Computed values

- MoNbTiSi6 [P2]: WC formation energy from the elements -0.62 eV atom⁻¹
- Al2GaScN4 [P3m1], P3m1-type order, 30% pairs of dissimilar atoms: HSEsol (remark: doubtful: it includes the strain energy of another functional's geometry) ΔE relative to the P3m1 ordered structure (20% unlike pairs) 4.699 meV per atom
- AlYLa2O6 [R-3]: SevenNet-0+D3(BJ) (machine-learned potential) (remark: without LO-TO splitting) top zone-centre optical mode 675 cm^-1
- CuNi4Co3 [P4mm], -2% strain applied along the [100] axis: DFT (PBE) volume 10.9 Å³/atom
- AlGa2As3 [Imm2], +1.6% strain along [010], no Poisson relaxation: GFN1-xTB (tight binding) (remark: without LO-TO splitting) top zone-centre optical mode 315 cm^-1
- ordered WS1.5Te0.5 [Imm2]: optB88-vdW (remark: doubtful: it includes the strain energy of another functional's geometry) formation energy from the elements -0.74 eV atom⁻¹
- PbSiAs2 [R3m], (0001) biaxial strain, ε = -0.75%: MACE-MPA-0+D3(BJ) (machine-learned potential) minimum optical phonon frequency ω_min at the Γ point (imaginary modes negative) -29.31 cm^-1
- Cu2Ni2RhCo [Pmm2]: PET-OMat-S (machine-learned potential) formation energy from the elements 0.09 eV atom⁻¹